Calculated properties

[r²SCAN] Al₂As₂O₇Rb₂ (Imm2): density = 3.468 g/cm³, mean distance to the nearest neighbour = 1.948 Å, lattice constant a = 5.448 Å, lattice constant b = 9.603 Å, lattice constant c = 8.910 Å, mean distance from Rb to its 5 nearest neighbours = 3.033 Å
[DFT-LDA] NbW (Cmmm), (100) face, 8.0 Å thick layer: density of states within about 0.2 eV of the Fermi level = 0.974 states/eV per atom
[LDA (VWN)] AlInN₆Sc₄ (Cmmm), (010) face, 13.4 Å thick layer (remark: doubtful: it includes the strain energy of another functional's geometry): surface energy = 1.31 J/m2
[GGA-PBEsol] AlCo₂Cu₂ (Imm2), (110) face, 6.2 Å thick layer: magnetic moment = 0.57 μB/atom
[GGA-PBEsol] ordered Sc₀.₄In₀.₄Al₀.₂N (Imm2), neutral N monovacancy (site 1 of 5), simulation box of 30 atoms: mean outward shift of the defect site's first shell of neighbours = -0.018 Å, largest shift of a host atom = 0.117 Å
[r²SCAN] Pt₃S₄Se₄Sn (P2/m), neutral S monovacancy (site 2 of 2), 24-atom supercell, referenced to the pure elements (remark: doubtful: it includes the strain energy of another functional's geometry): formation energy = 2.12 eV
[GGA-PBE] ordered Sc₀.₅Al₀.₅N (P3m1), (112̄0) face, 8.3 Å thick layer: calculated smallest direct gap = 2.150 eV
[HSE06@PBE] wurtzite ZnO (P63mc), (10-10) surface, 14.0 Å film: calculated band gap = 2.51 eV [experimental value: bulk ZnO (adamantine, P63mc): band gap 3.3 eV (300 K)]
[RPBE] CGeSi₂ (P3m1), (112̄0) face, 3.5 Å thick layer: ionization potential = 4.66 eV
[r²SCAN] AsNaZn (P4/nmm), Pb incorporated on the Zn sublattice, 1 in every 8 substituted: net spin moment of the cell = 0.074 μB, largest spin moment on one atom = 0.009 μB
[r²SCAN] ordered Ge₀.₇₅Si₀.₂₅O₂ (C2), In incorporated on the Ge sublattice (site 2 of 2), 1 in every 6 substituted: net spin moment of the cell = 1 μB, largest spin moment on one atom = 0.481 μB
[GGA-PBE] ordered Hf₀.₅Zr₀.₅Si (Pmc2₁): volume = 17.5 Å³/atom